Computed values

LaSnBi2 in P4/mmm, neutral Bi-on-Sn antisite, 32-atom cell | DFT-HSE06 | D(E) averaged from about 0.4 eV below to about 0.4 eV above E$_{F}$: 0.527 states/eV per atom
Cu$_{2}$SnTe$_{3}$ in Imm2, #44, (100)-oriented surface, 8.6 Å thick | r2SCAN+SOC | D(E) averaged from about 0.2 eV below to about 0.2 eV above E$_{F}$: 0.477 states/eV per atom
Mg$_{2}$Y$_{3}$Sc in P4/mmm, #123 | WC | D(E) averaged from about 0.4 eV below to about 0.4 eV above E$_{F}$: 1.384 states/eV per atom
YCo2Ga2 in I4/mmm, (100) surface, 4.0 Å film | DFT-HSE06 | computed bandgap energy: 0.0 eV
TiN in P-62m | DFT-r2SCAN | cell parameter a: 5.100 Å | cell length c: 2.801 Å | ρ$_{calc}$: 4.886 g/cc | average nearest-neighbor distance ⟨d$_{NN}$⟩: 2.036 Å | average distance between Ti and its 3 nearest neighbours: 2.070 Å; vs measured: TiN (Fm-3m): density = 5.39 g/cm³
V$_{2}$CoGa in P4/mmm, #123, Al$_{\mathrm{Co}}$, 1 in every 8 substituted | DFT-r2SCAN | substitutional energy: -2.1 eV
TaIr in P4/mmm, neutral H interstitial, 32-atom cell, Ta-rich | rVV10 (remark: doubtful: it includes the strain energy of another functional's geometry) | defect formation enthalpy ΔH$_{f}$: 0.4 eV
Ba$_{4}$SrAu$_{2}$O$_{8}$ in I4/mmm, #139 | DFT-PBEsol | computed bandgap energy: 1.2 eV
WMn$_{2}$Si in Fm$\bar{3}$m, #225, Mo$_{\mathrm{W}}$, 1 in every 8 substituted | DFT-PBEsol | D(E) averaged from about 0.4 eV below to about 0.4 eV above E$_{F}$: 0.490 states/eV per atom
Ba$_{2}$Ag$_{3}$In$_{6}$ in P31m, #157, V$_{\mathrm{In}}$ (q = 0) (4-fold site), calculated in a cell of 33 atoms | DFT-PBEsol | D(E) averaged from about 0.4 eV below to about 0.4 eV above E$_{F}$: 0.531 states/eV per atom
TaAl in I4$_{1}$/amd, #141, (100)-oriented surface, 9.8 Å thick | optB88-vdW | D(E) averaged from about 0.2 eV below to about 0.2 eV above E$_{F}$: 0.743 states/eV per atom
MgAl2O4 spinel in Fd-3m, Ti substituting for Al, 1 in 16 | DFT-HSE06 (remark: doubtful: it includes the strain energy of another functional's geometry) | substitutional energy: 0.9 eV
MgLa$_{3}$Al$_{2}$ in P4/mmm, #123, Zn$_{\mathrm{Al}}$, 1 in every 8 substituted | OFR2 (remark: doubtful: it includes the strain energy of another functional's geometry) | substitutional energy: 0.1 eV
HfCl2Br2 in P2/c | r2SCAN+D3(BJ) | E$_{form}$: -2.0 eV per atom
WMoS2Te2 in R3m, Cr substituting for Mo, 1 in 4 | rVV10 | substitutional energy: 0.7 eV
Y2Sc2BBr5 in C2/m, Cl substituting for Br (next to 3 Sc and 1 Y), 1 in 15 | DFT-r2SCAN | cell parameter a: 17.24 Å | b: 3.803 Å | cell length c: 8.129 Å | ⟨d⟩ from the doped site to its 4 NNs: 2.831 Å | relative change in volume per atom: -0.658 %
TaVMo in Imma | DFT-PBEsol | bulk modulus B$_{0}$: 234 GPa
HfCoSi in Pnma, #62, (010)-oriented surface, 7.6 Å thick | vdW-DF2 | WF: 4.7 eV
LaTiNbO$_{6}$ in C2, #5, F$_{\mathrm{O}}$ (site 2 of 6), 1 in every 24 substituted | DFT-HSE06 | substitutional energy: 0.0 eV
Ti$_{2}$AgAl$_{3}$ in R$\bar{3}$m, #166, Hg$_{\mathrm{Al}}$, 1 in every 12 substituted | DFT-r2SCAN | substitutional energy: 1.1 eV
Hf2Mo3Si4 in P21/c | DFT-r2SCAN | atomic volume: 15 Å³ per atom
In3AlSb4 in P3m1 | MS1 | computed energy of the lowest unoccupied state relative to the highest occupied state: 0.135 eV
YNi4Sn6 in I-42m | DFT-r2SCAN | cell parameter a: 6.763 Å | cell length c: 9.331 Å | ρ$_{calc}$: 8.062 g/cc | average nearest-neighbor distance ⟨d$_{NN}$⟩: 2.585 Å | minimum nearest-neighbour distance: 2.515 Å
GaAl$_{7}$As$_{4}$Sb$_{4}$ in R3, #146, V$_{\mathrm{Al}}$ (q = 0) (site 2 of 3), supercell size: 32 atoms, reference: pure elements | DFT (LDA) (remark: doubtful: it includes the strain energy of another functional's geometry) | defect formation enthalpy ΔH$_{f}$: 2.1 eV
Hf6InN in R-3, (11-20) surface, 8.4 Å film | DFT-HSE06 | D(E) averaged from about 0.2 eV below to about 0.2 eV above E$_{F}$: 0.554 states/eV per atom
MgCrO3 in R-3, (10-11) surface, 8.2 Å film | HSEsol | magnetic moment per atom: 0.4 μB per atom
ScRhNi$_{2}$B in P4/mmm, #123, V$_{\mathrm{B}}$ (q = 0), calculated in a cell of 30 atoms | HSE12 | D(E) averaged from about 0.4 eV below to about 0.4 eV above E$_{F}$: 0.289 states/eV per atom
Zr$_{2}$S in P$\bar{3}$m1, #164, Se$_{\mathrm{S}}$, 1 in every 9 substituted | r2SCAN+SOC | D(E) averaged from about 0.4 eV below to about 0.4 eV above E$_{F}$: 0.424 states/eV per atom
Sr4CaS5 in I4/mmm, (100) surface, 8.4 Å film | mBEEF | VBM depth below vacuum: 4.6 eV
MgY$_{8}$S$_{4}$ in I4/m, #87, (101)-oriented surface, 11.0 Å thick | SOGGA | D(E) averaged from about 0.2 eV below to about 0.2 eV above E$_{F}$: 0.897 states/eV per atom
SiO$_{2}$ in R32, #155, (10$\bar{1}$0)-oriented surface, 4.6 Å thick | revTPSS | conduction band minimum below the vacuum level: 3.3 eV; vs measured: SiO2 (amorphous): electron affinity = 0.9 eV (300 K, approximate)
tetragonal YC$_{2}$ in I4/mmm, #139, Gd$_{\mathrm{Y}}$, 1 in every 8 substituted | LDA+U+SOC | D(E) averaged from about 0.4 eV below to about 0.4 eV above E$_{F}$: 0.258 states/eV per atom | total magnetic moment per cell: 6.996 μB | maximum site-projected spin moment: 6.842 μB | maximum on-site orbital magnetic moment (absolute value): 0.010 μB